DFT results

At the r2SCAN+rVV10 with HSE06 band edges level, monolayer MoTe2 on As(0001) (remark: this method failed a lab check: a barrier's change between two contacts, against spectra) shows a Schottky barrier Φ_n of 0.460 eV and a Schottky barrier Φ_p of 0.916 eV.
At the r2SCAN with HSE06 band edges level, a La/CdS (0001) stack (remark: this method failed a lab check: a barrier's change between two contacts on one III–V crystal; this method failed a lab check: a barrier's change between two nitrides or other such compounds on Si or Ge) shows a Schottky barrier Φ_n of -0.332 eV and a Schottky barrier Φ_p of 2.50 eV.
At the r2SCAN+rVV10 with HSE06 band edges level, cubic CoAl (110)/rhombohedral KSmS2 (0001), lattice match 2 (remark: this method failed a lab check: a barrier's change between two metals on one substrate; 4f levels left out) shows a Schottky barrier Φ_n of 2.84 eV and a Schottky barrier Φ_p of 0.255 eV.
At the r2SCAN+rVV10 with HSE06 band edges level, hexagonal Co (10-11)/orthorhombic Al4CO4 (110) (remark: this method failed a lab check: a barrier's change between two metals on one substrate) shows a Schottky barrier Φ_n of 2.44 eV and a Schottky barrier Φ_p of 2.77 eV.
According to r2SCAN+rVV10 with HSE06 band edges, the Li2CO3 (001) (zabuyelite type)–Pt3Sn (111) interface has a Schottky barrier Φ_n of 4.42 eV.
According to r2SCAN with HSE06 band edges, a Hf2Si/Si (110) stack has a Schottky barrier Φ_n of 0.359 eV and a Schottky barrier Φ_p of 0.760 eV.
At the r2SCAN+rVV10 with HSE06 band edges level, Pd(111) on ZrO2(210) (polar orthorhombic hafnia structure) shows a Schottky barrier Φ_n of 2.77 eV.
According to r2SCAN+rVV10 with HSE06 band edges, hexagonal Zr (0001)/hexagonal MoS2 (0001), lattice match 2 (remark: this method failed a lab check: a barrier's change between two metals on one substrate) has a Schottky barrier Φ_n of 0.669 eV and a Schottky barrier Φ_p of 0.777 eV.
According to r2SCAN+rVV10 with HSE06 band edges, a Zn (0001) contact to GaS monolayer (remark: this method failed a lab check: a barrier's change between two contacts, against spectra) has a Schottky barrier Φ_n of 0.653 eV and a Schottky barrier Φ_p of 2.62 eV.
According to r2SCAN+rVV10 with HSE06 band edges, cubic YZn (100)/tetragonal CaGeN2 (001) (remark: this method failed a lab check: a barrier's change between two metals on one substrate) has a Schottky barrier Φ_n of 1.43 eV and a Schottky barrier Φ_p of 2.58 eV.
According to r2SCAN+rVV10 with HSE06 band edges, cubic Mo (110)/rhombohedral Tl2O (0001) (remark: this method failed a lab check: a barrier's change between two metals on one substrate) has a Schottky barrier Φ_n of -0.248 eV and a Schottky barrier Φ_p of 1.21 eV.
At the r2SCAN+rVV10 with HSE06 band edges level, Fd-3m ZrMo2(110) on Pbcn MgTe2O5(001) (remark: this method failed a lab check: a barrier's change between two metals on one substrate) shows a Schottky barrier Φ_n of 1.51 eV and a Schottky barrier Φ_p of 1.76 eV.
According to r2SCAN+rVV10 with HSE06 band edges, an In (001) contact to Sb2Te3 monolayer (remark: this method failed a lab check: a barrier's change between two contacts, against spectra) has a Schottky barrier Φ_n of -0.228 eV and a Schottky barrier Φ_p of 0.962 eV.
According to r2SCAN+rVV10 with HSE06 band edges, cubic Na (110)/cubic SrF2 (110), lattice match 2 (remark: this method failed a lab check: a barrier's change between two metals on one substrate) has a Schottky barrier Φ_n of 1.69 eV and a Schottky barrier Φ_p of 7.38 eV.
According to r2SCAN with HSE06 band edges, ScGe on SiGe(110) has a Schottky barrier Φ_n of 0.648 eV and a Schottky barrier Φ_p of 0.386 eV.
According to r2SCAN+rVV10 with HSE06 band edges, Pm-3m SmRh(100) on Pbca PdS2(001) (remark: this method failed a lab check: a barrier's change between two metals on one substrate; 4f levels left out) has a Schottky barrier Φ_n of 0.406 eV and a Schottky barrier Φ_p of 0.500 eV.
According to r2SCAN with hybrid band edges, the a-GaYO3/4H-SiC insulator-semiconductor interface (remark: a learned potential made the glass; this method failed a lab check: barrier for electrons) has a ΔE_c (barrier for electrons) of -0.238 eV.
At the r2SCAN+rVV10 with HSE06 band edges level, hexagonal Ti (0001)/tetragonal TaBO4 (110) (remark: this method failed a lab check: a barrier's change between two metals on one substrate) shows a Schottky barrier Φ_n of 0.858 eV and a Schottky barrier Φ_p of 4.44 eV.
At the r2SCAN+rVV10 with HSE06 band edges level, cubic Cu (100)/orthorhombic Sr2Ge (100), lattice match 3 (remark: this method failed a lab check: a barrier's change between two metals on one substrate) shows a Schottky barrier Φ_n of 0.215 eV and a Schottky barrier Φ_p of 0.568 eV.
At the r2SCAN+rVV10 with HSE06 band edges level, a Bi (0001) contact to ZrS2 monolayer (remark: this method failed a lab check: a barrier's change between two contacts, against spectra) shows a Schottky barrier Φ_n of 0.247 eV and a Schottky barrier Φ_p of 1.74 eV.
According to r2SCAN+rVV10 with HSE06 band edges, Cmcm TiSi2(010) on Pm-3m Ca3SnO(100) (remark: this method failed a lab check: a barrier's change between two metals on one substrate) has a Schottky barrier Φ_n of 0.897 eV and a Schottky barrier Φ_p of -0.656 eV.
According to r2SCAN+rVV10 with HSE06 band edges, cubic Pt (100)/cubic ZnAl2S4 (100) (remark: this method failed a lab check: a barrier's change between two metals on one substrate) has a Schottky barrier Φ_n of 1.30 eV and a Schottky barrier Φ_p of 2.11 eV.
According to r2SCAN+rVV10 with HSE06 band edges, monolayer WS2 on TaN(110) (remark: this method failed a lab check: a barrier's change between two contacts, against spectra) has a Schottky barrier Φ_n of 0.497 eV and a Schottky barrier Φ_p of 1.57 eV.
At the r2SCAN+rVV10 with HSE06 band edges level, the SnO2 (100) (rutile type)–Pt3Sn (111) interface shows a Schottky barrier Φ_n of 0.286 eV.
At the r2SCAN with HSE06 band edges level, a PtSi/GaSb (110) stack (remark: this method failed a lab check: a barrier's change between two contacts on one III–V crystal; this method failed a lab check: a barrier's change between two nitrides or other such compounds on Si or Ge) shows a Schottky barrier Φ_n of 0.397 eV and a Schottky barrier Φ_p of 0.140 eV.
At the r2SCAN+rVV10 with HSE06 band edges level, a TiS2 contact to BiOCl monolayer (remark: this method failed a lab check: a barrier's change between two contacts, against spectra) shows a Schottky barrier Φ_n of 1.26 eV and a Schottky barrier Φ_p of 2.28 eV.
At the r2SCAN+rVV10 with HSE06 band edges level, monolayer PtS2 on Re(10-10) (remark: the sheet didn't stay whole; this method failed a lab check: a barrier's change between two contacts, against spectra) shows a Schottky barrier Φ_n of 1.78 eV and a Schottky barrier Φ_p of 0.871 eV.
According to r2SCAN+rVV10 with HSE06 band edges, hexagonal NbB2 (11-20)/orthorhombic Ca2GeO4 (100) (remark: this method failed a lab check: a barrier's change between two metals on one substrate) has a Schottky barrier Φ_n of 1.30 eV and a Schottky barrier Φ_p of 4.15 eV.
At the r2SCAN with hybrid band edges level, the a-Al0.9Ba0.1O1.45/GaN insulator-semiconductor interface (remark: a learned potential made the glass; this method failed a lab check: barrier for electrons) shows a ΔE_c (barrier for electrons) of 2.80 eV.
As measured, In on GaSb has a Schottky barrier for electrons of 0.6 eV (300 K, n-type, highest reported value). At the r2SCAN with HSE06 band edges level, an In/GaSb (110) stack (remark: this method failed a lab check: a barrier's change between two contacts on one III–V crystal; this method failed a lab check: a barrier's change between two nitrides or other such compounds on Si or Ge) shows a Schottky barrier Φ_n of 0.513 eV and a Schottky barrier Φ_p of 0.0246 eV.
According to r2SCAN+rVV10 with HSE06 band edges, orthorhombic ZrSi2 (010)/cubic In2O3 (100) (remark: this method failed a lab check: a barrier's change between two metals on one substrate) has a Schottky barrier Φ_n of -0.584 eV and a Schottky barrier Φ_p of 3.19 eV.
At the r2SCAN+rVV10 with HSE06 band edges level, tetragonal IrO2 (100)/monoclinic Sr2B2O5 (001) (remark: this method failed a lab check: a barrier's change between two metals on one substrate) shows a Schottky barrier Φ_n of 2.77 eV and a Schottky barrier Φ_p of 3.40 eV.